{"compound": "HoBr2F", "space_group": "Cmcm", "method": "BSE on r²SCAN", "F K-edge linear dichroism [Mb]": 2.03, "BSE depth of the lowest-energy F K-edge XAS peak below the CBM [eV]": 1.0}
{"compound": "InF3 (indium trifluoride)", "space_group": "R-3c, rhombohedral", "method": "BSE on r²SCAN", "F K-edge linear dichroism [Mb]": 0.31, "BSE depth of the lowest-energy F K-edge XAS peak below the CBM [eV]": 0.8}
{"compound": "MgGa2H2F6", "space_group": "C2/m, monoclinic", "method": "BSE on r²SCAN", "F K-edge linear dichroism [Mb]": 2.03, "BSE depth of the lowest-energy F K-edge XAS peak below the CBM [eV]": 1.8}
{"compound": "SbNS2F6", "space_group": "C2/m", "method": "BSE on r²SCAN", "F K-edge linear dichroism [Mb]": 2.63, "BSE depth of the lowest-energy F K-edge XAS peak below the CBM [eV]": 2.3}